DFT results

Crystal  Space group  measured  Theory  Result
Al2AsO6Tl  Cmcm  -  r2SCAN+rVV10  ρ_calc 5.22 g/cm3; signed distance to the hull of all other phases (positive above) 75 meV atom⁻¹; cohesive energy (E_coh) 5.26 eV per atom
LaIrI  P4/nmm  -  r2SCAN+rVV10  ρ_calc 8.64 g/cm3; cohesive energy (E_coh) 5.48 eV per atom; N(EF) 0.453 per eV per atom
NbO6ScSn2  Pc  -  r2SCAN+rVV10  ρ_calc 5.69 g/cm3; signed distance to the hull of all other phases (positive above) 114 meV atom⁻¹; cohesive energy (E_coh) 6.02 eV per atom
Cl6CoHf  P-31c  -  r2SCAN+U+rVV10  ρ_calc 3.83 g/cm3; signed distance to the hull of all other phases (positive above) -5 meV atom⁻¹
dibarium ferrite (Ba2Fe2O5)  C2  -  DFT-r2SCAN  ρ_calc 5.34 g/cm3; signed distance to the hull of all other phases (positive above) 4 meV atom⁻¹; cohesive energy (E_coh) 5.39 eV per atom
BaCuLaO5Tl  P21  -  DFT-r2SCAN  ρ_calc 7.70 g/cm3; cohesive energy (E_coh) 5.00 eV per atom
Ni2Pt3Th  P6/mmm  -  DFT-r2SCAN  ρ_calc 15.57 g/cm3; signed distance to the hull of all other phases (positive above) 87 meV atom⁻¹; cohesive energy (E_coh) 6.06 eV per atom; N(EF) 0.72 per eV per atom
sodium thioantimonate (Na3SbS4)  I-42m  -  r2SCAN+rVV10  ρ_calc 2.35 g/cm3; cohesive energy (E_coh) 3.20 eV per atom
Bi2O4Pd  I4mm  Bi2O4Pd (tetragonal, Bi2CuO4 type, P4/ncc): density = 8.9 g/cm³ (X-ray density, X-ray diffraction)  r2SCAN+rVV10  ρ_calc 8.93 g/cm3; cohesive energy (E_coh) 3.93 eV per atom
Ni3Zr  P63/mmc  -  DFT-r2SCAN  ρ_calc 8.66 g/cm3; signed distance to the hull of all other phases (positive above) -31 meV atom⁻¹; cohesive energy (E_coh) 5.35 eV per atom; N(EF) 0.18 per eV per atom
lead metatantalate (PbTa2O6)  P-31m  -  DFT-PBE  ρ_calc 8.19 g/cm3; signed distance to the hull of all other phases (positive above) 7 meV atom⁻¹; cohesive energy (E_coh) 6.74 eV per atom
CsIrLaO6  P312  -  DFT-r2SCAN  ρ_calc 4.96 g/cm3; cohesive energy (E_coh) 4.75 eV per atom
ClISr  P-62m  ClISr (phase not stated): density = 4.1 g/cm³ (Eu2+-doped)  r2SCAN+rVV10  ρ_calc 4.55 g/cm3; signed distance to the hull of all other phases (positive above) 33 meV atom⁻¹; cohesive energy (E_coh) 4.01 eV per atom
BeBr2CsH  P212121  -  r2SCAN+rVV10  ρ_calc 3.70 g/cm3; signed distance to the hull of all other phases (positive above) 30 meV atom⁻¹; cohesive energy (E_coh) 3.22 eV per atom
K3S4Ta  I-43m  -  DFT-r2SCAN  ρ_calc 3.04 g/cm3; signed distance to the hull of all other phases (positive above) 34 meV atom⁻¹; cohesive energy (E_coh) 4.25 eV per atom
NaS2Tl  P63/mmc  -  DFT-r2SCAN  ρ_calc 5.32 g/cm3; cohesive energy (E_coh) 2.91 eV per atom
Ag3F10Li2Ni2  I4/mmm  -  r2SCAN+U  ρ_calc 5.08 g/cm3; signed distance to the hull of all other phases (positive above) 63 meV atom⁻¹
ZrNbTe4  P2/m  -  r2SCAN+D4  ρ_calc 6.60 g/cm3; signed distance to the hull of all other phases (positive above) 45 meV atom⁻¹; N(EF) 0.54 per eV per atom
AgBrHgS  P31  AgBrHgS (orthorhombic): density = 6.59 g/cm³ (X-ray density)  r2SCAN+rVV10  ρ_calc 6.83 g/cm3; cohesive energy (E_coh) 2.42 eV per atom
MgMoO6Se  P21  -  r2SCAN+U  ρ_calc 3.78 g/cm3; signed distance to the hull of all other phases (positive above) 82 meV atom⁻¹
rubidium hexafluoroantimonate (RbSbF6)  C2/m  -  DFT-PBE  ρ_calc 2.48 g/cm3; signed distance to the hull of all other phases (positive above) -252 meV atom⁻¹; cohesive energy (E_coh) 3.85 eV per atom
STa2  P4/nmm  -  DFT-PBE  ρ_calc 12.25 g/cm3; signed distance to the hull of all other phases (positive above) 67 meV atom⁻¹; cohesive energy (E_coh) 7.02 eV per atom; N(EF) 0.69 per eV per atom
cubic rubidium tantalate  -  -  DFT-r2SCAN  ρ_calc 7.96 g/cm3; signed distance to the hull of all other phases (positive above) 24 meV atom⁻¹; cohesive energy (E_coh) 6.28 eV per atom
F6HgSr2  I4/mmm  -  DFT-r2SCAN  ρ_calc 5.83 g/cm3; signed distance to the hull of all other phases (positive above) 8 meV atom⁻¹; cohesive energy (E_coh) 4.39 eV per atom
dysprosium oxytelluride (Dy2O2Te)  I4/mmm  -  r2SCAN+rVV10  ρ_calc 8.59 g/cm3; signed distance to the hull of all other phases (positive above) -145 meV atom⁻¹
CoLi8O6  P63cm  -  DFT-r2SCAN  ρ_calc 2.52 g/cm3; signed distance to the hull of all other phases (positive above) 27 meV atom⁻¹; cohesive energy (E_coh) 4.15 eV per atom
BaCaO5Y2  Cmcm  -  DFT-PBE  ρ_calc 5.10 g/cm3; signed distance to the hull of all other phases (positive above) 27 meV atom⁻¹; cohesive energy (E_coh) 6.27 eV per atom
HfSeTe  P3m1  -  r2SCAN+D4  ρ_calc 7.44 g/cm3; signed distance to the hull of all other phases (positive above) 8 meV atom⁻¹
NbS6Ta2  P3m1  -  r2SCAN+rVV10  ρ_calc 6.08 g/cm3; cohesive energy (E_coh) 5.87 eV per atom
zinc aluminum telluride (ZnAl2Te4)  C2/m  ZnAl2Te4 (defect chalcopyrite (uncertain), I-4): density = 4.95 g/cm³  r2SCAN+rVV10  ρ_calc 4.68 g/cm3; signed distance to the hull of all other phases (positive above) 53 meV atom⁻¹; cohesive energy (E_coh) 3.24 eV per atom
Mg2NiO6Re  R3  -  r2SCAN+U+rVV10  ρ_calc 6.31 g/cm3
CoF6Sr  R-3  -  DFT-r2SCAN  ρ_calc 3.95 g/cm3; signed distance to the hull of all other phases (positive above) 39 meV atom⁻¹; cohesive energy (E_coh) 4.28 eV per atom